Au4Co3 (I4/mmm) | r²SCAN (remark: doubtful: it relaxed to a cell whose proportions differ from the given one's by over 8%) | net magnetic moment μ: 0.8 μB/atom
TiBiS2 (P-6m2), applied [11-20]–[0001] shear of +1.8% | SCAN | net magnetic moment μ: 0.2 μB/atom
Co8Al3C (P422) | rSCAN | net magnetic moment μ: 0.9 μB/atom
GdLiO2 (R-3m) | PBEsol+SOC | net magnetic moment μ: 1.7 μB/atom
Mn3Mo (Immm) | r²SCAN (remark: doubtful) | net magnetic moment μ: 2.0 μB/atom
Mn2HgSeTe2 (Cm) | r²SCAN+rVV10 (remark: not the ground state) | net magnetic moment μ: 1.7 μB/atom
NdTeSe2O (P4/nmm) | PBEsol+SOC | net magnetic moment μ: 0.6 μB/atom
FeB2 (P6/mmm) | optB88-vdW | net magnetic moment μ: 0.3 μB/atom
MnPt3O6 (Cmmm) | PBEsol+SOC (remark: not the ground state) | net magnetic moment μ: 0.5 μB/atom
CoB (P63/mmc), lattice fixed to that of IrB | WC (remark: doubtful) | net magnetic moment μ: 0.0 μB/atom
Y3Fe2Zn (P4/mmm) | GGA-PBEsol | net magnetic moment μ: 0.4 μB/atom
wolframite-type NiMoO4, +1% equibiaxial strain in (010) | HSE (remark: not the ground state) | net magnetic moment μ: 0.3 μB/atom
ScNiCoIn (F-43m) | GAM | net magnetic moment μ: 0.3 μB/atom
LaCo2GeP (I4mm) | r²SCAN | net magnetic moment μ: 0.3 μB/atom
ZrTiVN3 (P312) | HSE | net magnetic moment μ: 0.3 μB/atom
BeCuF4 (P21/c) | MS2 | net magnetic moment μ: 0.2 μB/atom
NbFeNiGa (I-4m2) | GGA-PBEsol | net magnetic moment μ: 0.4 μB/atom
MnAlIn (Imma) | HSE03 (remark: not the ground state) | net magnetic moment μ: 1.2 μB/atom
Ti2CoIn (F-43m) | r²SCAN (remark: doubtful) | net magnetic moment μ: 0.5 μB/atom
VMnSi2 (F-43m) | r²SCAN (remark: doubtful) | net magnetic moment μ: 0.2 μB/atom
GdGa3O6 (R3), uniaxial strain ∥ [0001]: +1.2% | HSE | net magnetic moment μ: 0.7 μB/atom
WCoIrRh (I-4m2) | GGA-PBEsol | net magnetic moment μ: 0.4 μB/atom
Ti3PbB (Pm-3m), lattice fixed to that of Ti3GaB | mBEEF | net magnetic moment μ: 0.0 μB/atom
NiCo2Sn2 (P-6m2) | GGA-PBEsol (remark: not the ground state) | net magnetic moment μ: 0.4 μB/atom
Ni2InF8 (C2/m) | LDA (remark: not the ground state) | net magnetic moment μ: 0.2 μB/atom
TiMn2Ga (Fm-3m) | MGGAC (remark: doubtful) | net magnetic moment μ: 1.3 μB/atom
Co2NiAl (P4/mmm), at 3 gigapascals | WC | net magnetic moment μ: 0.7 μB/atom
Ba2ScRuO6 (R-3m), on the lattice of Ba2LaRuO6 | MGGAC | net magnetic moment μ: 0.3 μB/atom
LaCoRh (Imma), lattice fixed to that of LaIrRh | GGA-PBEsol | net magnetic moment μ: 0.3 μB/atom
Sc3NiIn2 (P4/mmm) | r²SCAN+rVV10 | net magnetic moment μ: 0.1 μB/atom
Sc2ZrTiAg8 (I4/mmm) | rVV10 | net magnetic moment μ: 0.1 μB/atom
CdMnCr4Se8 (F-43m), lattice fixed to that of MgMnCr4Se8 | mBEEF | net magnetic moment μ: 1.2 μB/atom